Computed values

YAl3N4 (Cm, monoclinic), Li_Al center, chemically ordered alloy, 2a site, 4 N neighbors, mean bond length 1.95 Å by DD-RSH-CAM (remark: this charge state isn't settled) => minimum Li–N interatomic distance in charge state -2 2.01 Å, distance of the Li atom from the lattice site, charge -2 0.04 Å
GaAl7N8 (Cm), Li on Ga's site, an ordered alloy by DD-RSH-CAM => minimum Li–N interatomic distance in charge state -1 1.95 Å, distance of the Li atom from the lattice site, charge -1 0.23 Å, minimum Li–N interatomic distance in charge state -2 2.01 Å, distance of the Li atom from the lattice site, charge -2 0.01 Å